* nitrogen vacancy with an added hydrogen atom near the interface of Si₃N₄ deposited on the polar faces of GaN, 1.4 Å into the GaN from interface 1, the Ga face, (0001), of GaN against Si3N4: r2SCAN meta-GGA (remark: one site in one model; the passivant doesn't stay bonded at the defect; its depth differs with its charge; not checked against measurements) binding energy (positive if bound) relative to interstitial H 4.9 Å into the GaN (Fermi level at the VBM of GaN) 0.80 eV, binding energy (positive if bound) relative to interstitial H 4.9 Å into the GaN (Fermi level at mid-gap of GaN) 0.80 eV